compound  space group  system  functional  defect's donor level, below the conduction-band bottom [eV]  defect's deepest level, from the nearer band edge [eV]  defect's acceptor level, above the valence-band top [eV]  formation energy of interstitial H⁺ at the valence-band top [eV]
ordered Mg0.5Cd0.5SiAs2  I-4  H(i)  r²SCAN, against HSE06's band edges  0.85  0.85  1.03  0.77